First-principles data

Within DFT-PBEsol, Sc4Zr3TiIn4 (C2/m) is found to have an excess enthalpy over a mechanical mixture of P63/mmc ScZrIn and P63/mmc ScTiIn of 2.591 meV per atom, a ν (Hill average) of 0.280, a v_L (polycrystal) of 4.896 km/s, a v_t (polycrystal) of 2.708 km/s and an elastic Debye temperature θ_D of 323.6 K.